Computed values

Task: estimate the a learned potential, on a structure that the potential relaxed and DFT didn't result for Ag2GaI5 (space group C2).
Answer: volume by a learned potential, on a structure that it relaxed and DFT didn't 35.60 Å³ per atom, formation energy by a learned potential, on a structure that it relaxed and DFT didn't -0.435 eV per atom and energy above rivals by a learned potential, on a structure that it relaxed and DFT didn't 35 meV per atom